{"compound": "ZnS", "space_group": "P3m1", "system": "-3.6% biaxial strain in the (0001) plane", "method": "r2SCAN", "remark": "doubtful", "energy relative to the unstrained cell [meV/atom]": 27.37}
{"compound": "GaIn2Sb3", "space_group": "P3m1", "system": "biaxially strained by +2% in the (0001) plane", "method": "LDA", "energy relative to the unstrained cell [meV/atom]": 7.752, "mean in-plane stress, positive in tension [GPa]": 1.870}
{"compound": "CMg3Te", "space_group": "Pm-3m", "system": "biaxially strained by +1.2% in the (001) plane", "method": "r2SCAN", "energy relative to the unstrained cell [meV/atom]": 2.299, "mean in-plane stress, positive in tension [GPa]": 1.701}
{"compound": "NbPO5 (niobium oxide phosphate)", "space_group": "P4/nmm", "system": "under biaxial strain of -3% in the (001) plane, other dimensions fixed", "method": "PET-OMat-S (machine-learned potential)", "energy relative to the unstrained cell [meV/atom]": 25.67, "mean in-plane stress, positive in tension [GPa]": -11.30}
{"compound": "Mo2W", "space_group": "P-3m1", "system": "-1.5% axial strain in the [0001] direction", "method": "EAM (force field)", "energy relative to the unstrained cell [meV/atom]": 3.909, "uniaxial stress, positive in tension [GPa]": -5.386}
{"compound": "BiCuOTe", "space_group": "P4/nmm", "system": "biaxially strained by +2% in the (100) plane", "method": "PBEsol", "energy relative to the unstrained cell [meV/atom]": 5.454, "mean in-plane stress, positive in tension [GPa]": 2.276}
{"compound": "ordered W0.5Mo0.5Co3", "space_group": "P-6m2", "system": "[1-100]–[0001] shear strain: +3.6%", "method": "EAM (force field)", "energy relative to the unstrained cell [meV/atom]": -25.59, "shear stress [GPa]": 1.405}
{"compound": "ordered Si0.5Ge0.5", "space_group": "Ama2", "system": "[001]–[010] shear strain: +3%", "method": "rSCAN", "energy relative to the unstrained cell [meV/atom]": 4.535, "shear stress [GPa]": 2.265}
{"compound": "δ3-molybdenum mononitride", "system": "under biaxial strain of +1.5% in the (0001) plane, other dimensions fixed", "method": "PET-OMat-S (machine-learned potential)", "energy relative to the unstrained cell [meV/atom]": 8.971, "mean in-plane stress, positive in tension [GPa]": 9.171}
{"compound": "SnGeSb4Te8", "space_group": "P2/m", "system": "-1.5% uniaxial strain along [100]", "method": "rev-vdW-DF2", "energy relative to the unstrained cell [meV/atom]": 1.209, "uniaxial stress, positive in tension [GPa]": -0.795}
{"compound": "CdGa4O8Zn", "space_group": "F-43m", "system": "biaxially strained by -1.5% in the (001) plane", "method": "GFN1-xTB (tight binding)", "energy relative to the unstrained cell [meV/atom]": 1.535, "mean in-plane stress, positive in tension [GPa]": -1.407}
{"compound": "ordered Cd0.25Zn0.75O", "space_group": "P3m1", "system": "biaxially strained by +1.5% in the (0001) plane", "method": "PBE", "energy relative to the unstrained cell [meV/atom]": 2.938, "mean in-plane stress, positive in tension [GPa]": 2.425}